Calculated properties

PBEsol gives Bi at the Σ11 (332)[1-10] symmetric tilt grain boundary in bcc Mo (one solute atom per 0.93 nm²) (remark: only its sign in r2SCAN was checked against measurements) a Rice-Wang strengthening energy per solute atom (positive = strengthening, negative = embrittling), solute left at its as-cleaved site of -2.14 eV.